Calculated properties

* monoclinic Sc4SbTeS3 (Cm): SG4 (remark: doubtful: it includes the strain energy of another functional's geometry) E_mix (ref. Sc4SbTe4 and Sc4SbS4, both C2/m) 4.692 meV per atom